Calculated properties

Crystal & Symmetry & System & Theory & Remark & Result \\
\hline
ThNAt & P4/nmm & atomically thin sheet, 1 monolayer & r2SCAN+D3(BJ) & - & avg. NN distance rNN 2.771 Å; separation of the outermost nuclei along the surface normal 6.483 Å; length of lattice vector a 4.132 Å \\
SnTe3 & P4/nmm & (100) surface, 6.6 Å film & r2SCAN meta-GGA & - & avg. NN distance rNN 2.954 Å; film thickness (nucleus to nucleus) 4.412 Å; minimum interatomic distance 2.915 Å \\
In5PAs2Sb2 & I-4m2 & (100) surface, 8.8 Å film & r2SCAN meta-GGA & - & avg. NN distance rNN 2.664 Å; film thickness (nucleus to nucleus) 7.591 Å; minimum interatomic distance 2.530 Å \\
Pb3CdS2Se2 & R-3m & (11-20) face, 6.2 Å thick film & HSE06 hybrid DFT & - & avg. NN distance rNN 2.673 Å; film thickness (nucleus to nucleus) 4.391 Å; minimum interatomic distance 2.382 Å \\
MgY2Au & - & (110)-cut slab, about 8 Å thick, with copper in place of the outermost gold & DFT (PBEsol) & - & avg. NN distance rNN 2.993 Å; separation of the outermost nuclei along the surface normal 5.233 Å; dNN between a substituted site and the rest of the film 2.845 Å \\
In2AlNP2 & Imm2 & (010) surface, 7.9 Å film & r2SCAN meta-GGA & - & avg. NN distance rNN 2.244 Å; film thickness (nucleus to nucleus) 6.699 Å; minimum interatomic distance 1.940 Å \\
BaPt2InSn & P21/m & (010) surface, 7.0 Å film & r2SCAN meta-GGA & - & avg. NN distance rNN 2.796 Å; film thickness (nucleus to nucleus) 4.946 Å; minimum interatomic distance 2.609 Å \\
PdSnS & P213 & (001) surface, 9.2 Å film & r2SCAN meta-GGA & - & avg. NN distance rNN 2.417 Å; film thickness (nucleus to nucleus) 7.423 Å; minimum interatomic distance 2.309 Å \\
NaTmS2O8 & P21/m & (010) face, 10.3 Å thick film & DFT (PBEsol) & - & avg. NN distance rNN 1.619 Å; film thickness (nucleus to nucleus) 9.442 Å; minimum interatomic distance 1.447 Å \\
Sc3Ir2Zn & P4/mmm & (110) face, 6.7 Å thick film & r2SCAN meta-GGA & - & avg. NN distance rNN 2.711 Å; film thickness (nucleus to nucleus) 4.692 Å; minimum interatomic distance 2.603 Å \\
MgZr2Sn & I4/mmm & (100) face, 4.3 Å thick film & r2SCAN meta-GGA & - & avg. NN distance rNN 3.009 Å; film thickness (nucleus to nucleus) 2.606 Å; minimum interatomic distance 2.981 Å \\
Rh2NiIn3 & P-3m1 & (10-10) face, 3.9 Å thick film & r2SCAN meta-GGA & - & avg. NN distance rNN 2.595 Å; film thickness (nucleus to nucleus) 3.056 Å; minimum interatomic distance 2.516 Å \\
Zr2Nb2Pd & I4/mmm & (101) face, 6.5 Å thick film & r2SCAN meta-GGA & - & avg. NN distance rNN 2.736 Å; film thickness (nucleus to nucleus) 5.445 Å; minimum interatomic distance 2.691 Å \\
CaLa2Pt2 & P4/mbm & (100) surface, 4.0 Å film & r2SCAN meta-GGA & - & avg. NN distance rNN 2.789 Å; film thickness (nucleus to nucleus) 3.362 Å; minimum interatomic distance 2.666 Å \\
CaMn2Sb2 & P-3m1 & (11-20) face, 6.3 Å thick film & DFT (PBEsol) & not the ground state & avg. NN distance rNN 2.630 Å; film thickness (nucleus to nucleus) 4.698 Å; minimum interatomic distance 2.414 Å \\
ScZrPtPd & F-43m & (110) face, 4.6 Å thick film & r2SCAN meta-GGA & - & avg. NN distance rNN 2.668 Å; film thickness (nucleus to nucleus) 2.546 Å; minimum interatomic distance 2.657 Å \\